When an O atom (neighbours Ga at 1.82 Å (which has 4 O), Ga at 1.84 Å (4 O), Zn at 2.00 Å (4 O)) in amorphous ternary oxide containing gallium and zinc in a mole ratio of 5 to 1 (defect-free, melt-quenched sample 7, broadened by 1 eV, energy scale aligned to the experimental peak of ZnO) is calculated with LAK with a full core hole on r2SCAN geometries (remark: not checked against measurements; a learned potential made the glass), the absolute height of the 1st of 2 peaks in the oxygen K-edge absorption spectrum is 1.25 Mb and the oxygen K-edge photoabsorption cross section at peak 2 of 2 is 0.82 Mb. We ran r2SCAN with half a core hole on an O atom (neighbours Ga at 1.87 Å (which has 4 O), Zn at 2.13 Å (5 O), Ga at 2.19 Å (5 O), In at 2.26 Å (6 O); 2.6 Å from the defect) at an O vacancy (charge +2; the missing O was bonded to 1 In and 2 Ga; nearest metals In at 2.2 Å, Ga at 2.4 Å, Ga at 2.8 Å, Ga at 2.9 Å and Zn at 3.0 Å) in a-InGaZnO (In:Ga:Zn = 1:3:2) (convolved with a 1 eV broadening function, energies calibrated on the observed peak of ZnO) (remark: not checked against measurements; a learned potential made the glass) and found that its absolute height of the 1st of 4 peaks in the oxygen K-edge absorption spectrum is 1.36 Mb, its oxygen K-edge photoabsorption cross section at peak 2 of 4 is 0.66 Mb, its photoabsorption cross-section σ at the 3rd of 4 O K-edge peaks is 0.92 Mb and its oxygen K-edge X-ray absorption cross section at peak 4 of 4 is 0.87 Mb. We ran r2SCAN with half a core hole on an O atom (neighbours Ga at 1.94 Å (which has 5 O), Zn at 1.94 Å (4 O), In at 2.03 Å (5 O)) in a-InGaZnO (In:Ga:Zn = 3:2:1) (defect-free, melt-quenched sample 3, broadened by 1 eV, energy scale aligned to the experimental peak of ZnO) (remark: not checked against measurements; a learned potential made the glass) and found that its absolute height of the 1st of 3 peaks in the oxygen K-edge absorption spectrum is 1.23 Mb, its oxygen K-edge photoabsorption cross section at peak 2 of 3 is 0.84 Mb and its photoabsorption cross-section σ at the 3rd of 3 O K-edge peaks is 0.82 Mb.